Simulation summary

Calculations on TiLa2N3 (space group Immm, orthorhombic) with DFT (r2SCAN) yield a K_0 of 148 GPa.

Calculations on Sn5Ni6Tb3 (space group Immm, orthorhombic) with DFT (r2SCAN) yield a K_0 of 112 GPa.

Calculations on zinc-blende CdSe with r2SCAN+rVV10 yield a K_0 of 54 GPa. In experiments on CdSe (P63mc), the bulk modulus is 55 GPa.

With DFT (r2SCAN), we obtain for Ti4ScN5 (space group Immm, orthorhombic) a K_0 of 277 GPa.

Calculations on ilmenite-type KSbO3 with DFT (r2SCAN) yield a K_0 of 77 GPa.

With DFT (r2SCAN), we obtain for Ni3Ca2P4 (space group P-4m2, tetragonal) a K_0 of 117 GPa.

With r2SCAN+rVV10, we obtain for ordered MoSe0.5S1.5 (space group P3m1, trigonal) a K_0 of 56 GPa.

With r2SCAN+U, we obtain for Ca6FeRh3O12 (space group R32) a K_0 of 136 GPa.

With r2SCAN+U, we obtain for CoDy3O6 (space group Cmc21, orthorhombic) a K_0 of 149 GPa.

With DFT (r2SCAN), we obtain for MnNi4 (space group I4/m) a K_0 of 188 GPa.

With DFT (r2SCAN), we obtain for WMg3N4 (space group I4/mmm, tetragonal) a K_0 of 199 GPa.

Calculations on Pb3CaTe4 (space group Cmmm, orthorhombic) with r2SCAN+rVV10 yield a K_0 of 44 GPa.

Calculations on AgGaSnSe4 (space group I-4) with DFT (r2SCAN) yield a K_0 of 31 GPa.

Calculations on Co3FeGe (space group R-3m, rhombohedral) with DFT (r2SCAN) yield a K_0 of 204 GPa.

With DFT (r2SCAN), we obtain for Zr2HfC2 (space group C2/c, monoclinic) a K_0 of 170 GPa.

With r2SCAN+rVV10, we obtain for 27R-SiC (space group R3m, rhombohedral) a K_0 of 230 GPa. In experiments on SiC (β, F-43m), the bulk modulus is 220 GPa.

With r2SCAN+U, we obtain for Mo2LiO4 (space group Imma, orthorhombic) a K_0 of 91 GPa.

With DFT (r2SCAN), we obtain for antifluorite Rb2Te (space group Fm-3m, cubic) a K_0 of 12 GPa.

Calculations on Pb2SiSe4 (space group P21/c, monoclinic) with r2SCAN+rVV10 yield a K_0 of 21 GPa.

Calculations on BaTeO3 (space group P21/m) with r2SCAN+rVV10 yield a K_0 of 53 GPa.

With DFT (r2SCAN), we obtain for ScAsTe (space group Pnma, orthorhombic) a K_0 of 73 GPa.

Calculations on Mn2Ti (space group P63/mmc, hexagonal) with DFT (r2SCAN) yield a K_0 of 87 GPa.

Calculations on SrCa3Pt (space group Cmmm) with DFT (r2SCAN) yield a K_0 of 24 GPa.

With DFT (r2SCAN), we obtain for LiO8 (space group R-3m, rhombohedral) a K_0 of 20 GPa.